DFT results

Compound  Symmetry  Case  Theory  Lowest optical phonon at the zone centre (negative if imaginary) [cm⁻¹]
silver tetrachloroaluminate (AgAlCl4)  P-42c, no. 112  -  r2SCAN meta-GGA  17.10
TaNbN2  P3m1  -  MACE-MPA-0 (machine-learned potential)  94.00
Cu3 Pt3 Sb1 Sn1  Pmm2, no. 25  -  SevenNet-l3i5 (machine-learned potential)  34.28
Cu1 Ru1 Zn4  P6/mmm, no. 191  -  SevenNet-0 (machine-learned potential)  -48.49
LaTi2S4I  P4/mmm  -  SevenNet-l3i5 (machine-learned potential)  21.41
Hg2 Te3 Zn1  C2, no. 5  uniaxially strained by -0.5% along [100]  GGA-PBE  23.10
C3 Ge2 Pb5  R3m, no. 160  -  PET-OMAD-S (machine-learned potential)  22.32
Cd1 F3 Li1  Pm-3m, no. 221  -  DFT-LDA  -256.5
BaZrTi2O7  Imma  -  rigid-ion Morse (force field)  72.73
ZnSe  P63mc  on the lattice of ZnS  PET-OMat-S (machine-learned potential)  31.21
Ni1 W1  Pmm2, no. 25  -  PET-OMat-S (machine-learned potential)  52.70
Al2 Ge2 La1  P-3m1, no. 164  +1.5% biaxial strain parallel to (0001)  PET-MAD-S 1.6 (machine-learned potential)  94.38